Calculated properties

Compound  Symmetry  System  Method  Remark  Result
wurtzite GaN  P63mc  As on N's site, neutral, 1e20 defects/cm³  PBEsol (partly with r2SCAN force constants) + T-matrix and Boltzmann transport  the same calculation in r2SCAN missed its lab check  lattice thermal conductivity perpendicular to the c axis at room temperature 117 W m⁻¹ K⁻¹; lattice thermal conductivity along the c axis at room temperature 117 W m⁻¹ K⁻¹
amorphous In-Ga mixed oxide with a molar In-to-Ga ratio of 1:5  -  O atom (bonded to 1 In and 2 Ga; 2.66 Å from the defect) at interstitial H (charge -1; as H on metal; nearest metals Ga at 1.5 Å, Ga at 2.5 Å, In at 2.5 Å, Ga at 3.0 Å and Ga at 3.2 Å)  r2SCAN meta-GGA  such values missed their lab check; a learned potential made the glass; usually not the lowest form at this charge; includes a lasting rearrangement of the glass  NQCC C_Q for ¹⁷O 5.28 MHz; quadrupole asymmetry parameter η 0.82
cyclo[CH2CHCHCHCH2CHCHCH] adsorbed on Rh(111)  -  -  RPBE//rev-vdW-DF2  the same calculation in rev-vdW-DF2 missed its lab check  formation energy referenced to gas-phase CH4 and H2 9.39 eV
the reaction CH2* → CH* + H* on Ir(111) precovered with 5.8 I per nm²  -  1.03 nm² cell  rev-vdW-DF2  the saddle is mainly another motion than the bond's breaking  C-H separation at the saddle point for the dissociating bond 1.15 angstrom; imaginary frequency of the transition state (magnitude, rigid slab) 165 1/cm; Bader charge on the adsorbate in the transition state (net) -0.24 e; ZPE difference between transition state and initial state -0.06 eV
gaseous HfF2Cl  -  name: chlorodifluorohafnium  binary-encounter-Bethe (BEB) theory on Hartree-Fock orbitals with an ωB97M-V threshold  not checked against measurements; Hartree-Fock's electronic state may differ from DFT's  k_ion (Maxwellian electrons, k_BT = 2 eV) 2.6e-16 m³/s; k_ion (Maxwellian electrons, k_BT = 3 eV) 1.7e-15 m³/s; k_ion (Maxwellian electrons, k_BT = 5 eV) 1e-14 m³/s; k_ion (Maxwellian electrons, k_BT = 10 eV) 5.4e-14 m³/s
gaseous TiF(OH)  -  name: fluoro(hydroxo)titanium  ωB97M-V without VV10//ωB97X-D3(BJ)  -  total dipole moment 2.24 D
perovskite SrTiO3 with 1 Ti substituting for Sr and 1 Sr vacancy per 8 formula units  -  lowest arrangement found, stress-free, space group Pm, pseudocubic axes a ≤ b ≤ c, single domain at 0 K and fixed strain  DFT-LDA  the same calculation in r2SCAN+rVV10 missed its lab check; functionals give different space groups; the cell is polar, so this may be a frozen ferroelectric's response; omits the quantum motion that keeps real SrTiO3 non-polar  ε_r along a between E = −1 and +1 MV/cm 81.5; change in a-axis polarization from 0 to 1 MV/cm 7.13 μC/cm2; energy storage density at 1 MV/cm along the a axis 2.85 J/cm³
(101) surface of α-cristobalite SiO2 with 4.9 F/nm²  -  ligand transfer F* + GeCl4 → Cl* + GeFCl3, which hands Cl to a top Si atom (originally bonded to 3 O and 1 F), 1.63 nm² cell  r2SCAN+rVV10  this method missed its lab check on barriers  intrinsic activation energy (relative to the adsorbed reactant) 2.06 eV; saddle-point energy relative to the separated reactants 1.68 eV; transition-state energy relative to the adsorbed products 1.36 eV; overall activation barrier including product desorption (maximum energy increase from any state to a subsequent one) 2.06 eV
diamond cubic Si  Fd-3m, no. 227  Tl(Si) center, net spin 1 μB at charge 0 and 0 μB at charge -1  HISS + one-dimensional multiphonon theory with HSE06 coupling  from an extrapolated curve; other routes probably dominate; near or past the s-wave limit, so it only shows fast capture; such values missed their lab check badly, and real capture can be far faster  hole capture cross-section σ_p at room temperature via direct multiphonon emission, defect charge q = -1 before capture 2.6e-13 cm²
HfRuSb  F-43m  r2SCAN structure  LAK  -  mean Fermi velocity v_F 3.72 ×10⁵ m/s
Mo–NO bond cleavage in adsorbed Mo(NO), giving Mo* + NO*, on Mo(321)  -  -  harmonic transition-state theory on optB88-vdW//rev-vdW-DF2  the same calculation in rev-vdW-DF2 missed its lab check on barriers  lg(k_rev/s⁻¹) at 300 °C, site-normalised, unit coverages 9.7
aqueous [Zr(OH)5(H2O)]⁻  -  distorted octahedral, singlet  B3LYP-D4/C-PCM with no outer waters  -  O–H bond length for the most positively charged H 0.971 angstrom; ZPE correction 219.8 kJ mol⁻¹; Zr coordination number 6
Si(001)-(2×1), bare except at the reaction site  -  reaction Br* + H* → HBr(g) (recombinative desorption) at the two atoms of one dimer (Si-Br and Ge-H), 2.36 nm² cell  rev-vdW-DF2//r2SCAN+rVV10  not checked against measurements  reaction energy with products at infinite separation 2.23 eV
bare Ru(0001) surface  -  reaction Hf(NMe2)4 → Hf(NMe2)3* + NMe2* (Hf(NMe2)4 = tetrakis(dimethylamido)hafnium) at a full inhibitor layer of hexanethiol (bound by HexSH → C6H13S* + ½ H2; 5.7 per nm²), 1.57 nm² cell  rev-vdW-DF2//r2SCAN+rVV10  not checked against measurements; from a constrained structure, not a true saddle; the inhibitors move aside, over an unknown barrier  ΔE‡ relative to the separated reactants 8.65 eV; E_a from the adsorbed state 9.06 eV; increase in TS energy caused by the inhibitor, relative to the uninhibited surface, each at its best site 11.21 eV
bare Cu(111)  -  reaction PhCOOH → C7H5O2* + H* (by C-H scission; PhCOOH = benzoic acid), 0.88 nm² cell, gas at 10 Pa  transition-state theory on rev-vdW-DF2//r2SCAN+rVV10  this method missed its lab check on sticking probabilities; assumes that the H is carried off; with estimated vibrations  log10 of the net rate per site in s⁻¹ at 150 °C, for this reaction in the absence of competing ones -10.5; log10 of the net rate per site in s⁻¹ at 250 °C, for this reaction in the absence of competing ones -8.6; log10 of the net rate per site in s⁻¹ at 350 °C, for this reaction in the absence of competing ones -7.2; log10 of the net rate per site in s⁻¹ at 450 °C, for this reaction in the absence of competing ones -6.2
gas-phase ion-pair formation e⁻ + SnEt3 → SnEt2⁻ + C2H5⁺ + e⁻  -  -  CCSD(T)//ωB97X-D3(BJ)  not checked against measurements  E_th (thermochemical, 0 K) 8.78 eV